DFT results

MACE-MPA-0 (machine-learned potential) gives Sc4Pd2AuIn in R-3m a polycrystalline shear modulus in the Voigt-Reuss-Hill approximation of 30.07 GPa, a Hill Young's modulus EH of 80.07 GPa, a C11 of 131.3 GPa, a C12 of 62.92 GPa, a C13 of 50.77 GPa and a C33 of 122.1 GPa.

SG4 gives CaMg2Y3 in P4/mmm a density of electronic states g(E) within roughly 0.2 eV on either side of the Fermi level of 1.363 states/eV per atom.

HSE06 hybrid DFT predicts that IrAsTe(001) surface in P2₁3, #198 (9.2 Å slab) has a calculated lowest direct bandgap of 0.801 eV.

DFT (PBEsol) gives Mn₃MoTi₂(110) surface in P4/mmm, #123 (4.2 Å slab) a mean nearest-neighbour distance of 2.399 Å, a distance between the top and bottom atomic planes of the slab of 2.235 Å and a smallest interatomic separation of 2.361 Å.

HSE06+D3 gives In2Ga2Se3Te in Pm a calculated VBM–CBM gap of 1.14 eV.

WC gives a neutral In vacancy in Sr2AuIn6 in P-3 (27-atom cell) a density of electronic states g(E) within roughly 0.4 eV on either side of the Fermi level of 0.480 states/eV per atom.

v2-sregTM predicts that a neutral N interstitial in Ba3Pd4Au4 in I-42m (33-atom cell) (remark: doubtful: the average over energy may be far from the value at the Fermi level itself, and can even change the other way) has a density of electronic states g(E) within roughly 0.4 eV on either side of the Fermi level of 0.259 states/eV per atom.

HSE06 hybrid DFT gives ordered LaCr₂Si₀.₅Ge₁.₅C in I4mm, #107 (remark: doubtful: it includes the strain energy of another functional's geometry) an E_mix (ref. LaCr₂Si₂C and LaCr₂Ge₂C, both P4/mmm) of 3.031 meV per atom.

PET-OMat-S (machine-learned potential) predicts that a Zn-on-Cd substitution (site 3 of 3) in Cd₅MgS₆ in R3, #146 (substituted fraction x = 1/20) has a substitution energy of -0.21 eV.

DFT-LDA predicts that a Cd-on-Ga substitution in GaZnTa₄C₂ in P6̄m2, #187 (substituted fraction x = 1/4) (remark: doubtful: it includes the strain energy of another functional's geometry) has a substitution energy of 0.86 eV.

DFT (PBEsol) gives a Cd-on-In substitution in SnIn₂La in P4/mmm, #123 (substituted fraction x = 1/16) a density of electronic states g(E) within roughly 0.4 eV on either side of the Fermi level of 0.504 states/eV per atom.

SevenNet-l3i5 (machine-learned potential) predicts that an Al-on-Zn substitution (next to 1 W, 5 Zn and 8 Zr) in Zn₃WZr₄ in P4/mmm, #123 (substituted fraction x = 1/12) (remark: doubtful: it relaxed to a cell whose proportions differ from the given one's by over 8%) has a substitution energy of -0.54 eV.

DFT (PBEsol) predicts that a Bi-on-Ti substitution in RhTi₂Sr₃O₉ in P3̄m1, #164 (substituted fraction x = 1/6) has a substitution energy of 8.30 eV.

DFT (PBEsol) gives the (11-20) surface of Fe2CoNi4 in R3m (6.2 Å film) a density of electronic states g(E) within roughly 0.2 eV on either side of the Fermi level of 1.264 states/eV per atom, a spin polarization around the Fermi energy of -75.70 % and a largest on-site spin moment of 2.981 Bohr magnetons.

r2SCAN meta-GGA predicts that a neutral missing N atom (site 1 of 3) in VNb₄N₅ in P6̄m2, #187 (40-atom simulation cell) has an average displacement of first-nearest-neighbor atoms away from the defect site of 0.014 Å and a largest host-atom relaxation distance of 0.026 Å.

MACE-MPA-0 (machine-learned potential) gives neutral interstitial H in TcSrO₃ in Imma, #74 (pure-element reservoirs, 30-atom supercell) a defect formation enthalpy ΔHf of 0.87 eV.

optB88-vdW predicts that a (110) film of AlRh₂Nb (ca. 8 Å thick) has a density of electronic states g(E) within roughly 0.2 eV on either side of the Fermi level of 0.830 states/eV per atom.

r2SCAN meta-GGA predicts that AlGa₂Fe₅ in I4/mmm, #139 (remark: doubtful: it includes the strain energy of another functional's geometry) has a formation energy from the elements of -0.03 eV atom⁻¹.

r2SCAN meta-GGA predicts that the (110) surface of MgScRhPd in F-43m (11.2 Å film) has a density of electronic states g(E) within roughly 0.2 eV on either side of the Fermi level of 0.464 states/eV per atom.

DFT (PBEsol) gives AuSrAs(112̄0) surface in P6₃/mmc, #194 (8.9 Å slab) a γ_surf of 0.87 J m⁻².

HISS predicts that Ba3Zn2NiO6 in C2 has a bulk elastic modulus of 98 GPa.

HSE06 hybrid DFT predicts that a neutral Si interstitial in Ni₅ZrSi in P4/mmm, #123 (28-atom simulation cell) has a density of electronic states g(E) within roughly 0.4 eV on either side of the Fermi level of 0.330 states/eV per atom.

HSE06 hybrid DFT predicts that CrMoNbTa(110) surface in F4̄3m, #216 (8.9 Å slab) has a density of electronic states g(E) within roughly 0.2 eV on either side of the Fermi level of 0.822 states/eV per atom.

MACE-MPA-0 (machine-learned potential) gives a neutral Ta interstitial in Ta₂O₅ in Cmmm, #65 (28-atom cell, Ta-rich growth conditions) a defect formation enthalpy ΔHf of 3.57 eV.

r2SCAN+SOC gives Ta₅HfC₆ in P3̄m1, #164 a density of electronic states g(E) within roughly 0.4 eV on either side of the Fermi level of 0.287 states/eV per atom.

r2SCAN meta-GGA predicts that In3AlAs4 in P3m1 has a calculated VBM–CBM gap of 0.55 eV.

r2SCAN+D3(BJ) predicts that WNb₂ZrS₈ in Pmm2, #25 has an a-axis length of 3.343 Å, a cell length b of 12.21 Å, a cell length c of 5.807 Å, a calculated density of 5.024 g/cm^3, a mean nearest-neighbour distance of 2.454 Å and a mean interatomic distance between zirconium and its 6 nearest neighbouring atoms of 2.537 Å.

r2SCAN meta-GGA predicts that a neutral Cr vacancy in Ca2CrNbO6 in P21/c (40-atom cell) (remark: not the ground state) has a net spin magnetic moment per cell of 6 Bohr magnetons and a largest on-site spin moment of 1.812 Bohr magnetons.

r2SCAN+rVV10 gives GaNi₄Ta(100) surface in C2/m, #12 (8.5 Å slab) a density of electronic states g(E) within roughly 0.2 eV on either side of the Fermi level of 0.615 states/eV per atom.

r2SCAN+D4 gives a neutral Mg antisite on the Te site (4-fold site) in Ga₂MgTe₄ in R3̄m, #166 (28-atom simulation cell) a calculated maximum bandgap in the neighbourhood of the Fermi energy of 0.287 eV and a calculated energy separation between the highest filled and lowest empty states of 0.000 eV.

MACE-MPA-0 (machine-learned potential) predicts that AgBa₂O₃ in Immm, #71 has a polycrystalline shear modulus in the Voigt-Reuss-Hill approximation of 34.47 GPa, a Hill Young's modulus EH of 89.42 GPa and a Poisson's ratio (Voigt–Reuss–Hill average) of 0.297.

DFT (PBEsol) predicts that ScMg₂As₂ in P3̄m1, #164 has a density of electronic states g(E) within roughly 0.4 eV on either side of the Fermi level of 0.454 states/eV per atom.